DFT results

crystal & space group & system & theory & remark & result \\
\hline
tetragonal ordered SrSe$_{0.75}$S$_{0.25}$ & P4/mmm & native Se interstitial & r2SCAN+rVV10 with HSE06 band edges & - & number of unpaired electrons (q = +2) 0.00; number of unpaired electrons (q = +1) 1; number of unpaired electrons (q = 0) 0.00; number of unpaired electrons (q = -2) 0.00 \\
Cs2O2 & Immm & F on O's site & r2SCAN+rVV10 with HSE06 band edges & further charges may be stable & number of unpaired electrons (q = 0) 1; number of unpaired electrons (q = -1) 0.00 \\